Calculated properties

compound	space group	case	method	remark	structural energy difference relative to the I4/mmm form [meV/atom]
Ta2O5	Pbam, No. 55	-	vdW-DF2	-	-78.25
Fe2Ni	I4/mmm, No. 139	started as Fmmm	MACE-MPA-0 (machine-learned potential)	-	0.00
NaAgO	I4/mmm, No. 139	started as I-4m2	r2SCAN	-	0.00
SrO2	Cmcm, No. 63	-	PBEsol	-	23.90
fluorite-type SiO2	Fm-3m, No. 225	-	PBEsol	-	1121
Nb2O5	P2/m, No. 10	-	SevenNet-l3i5+D3(BJ) (machine-learned potential)	-	-137.7
hcp Cu	-	-	PBEsol	doubtful	-32.09
BaO2	Cmmm	-	PBE	doubtful: it relaxed to a cell whose proportions differ from the given one's by over 8%	117.7